Simulation summary

| Compound | System | Method | Remark | BE(Rh 3d5/2) relative to the Fermi edge with single-line experimental calibration [eV] | Rh 3d5/2 relative binding energy (substrate line set to zero) [eV] |
|---|---|---|---|---|---|
| clean Rh(111) | surface Rh atom (bonded to 9 Rh, and to C and Hf of the adsorbate; 0.3 Å above the adsorbate-free surface's top heavy atom) beside intact adsorbed HfCp(NMe2)3, surface coverage 1.01 nm⁻² | RPBE ΔSCF on r2SCAN+rVV10 geometries | its lab check passed, but had no case like this; partly dissociated, with a bond stretched by over 18% | 307.14 | -0.08 |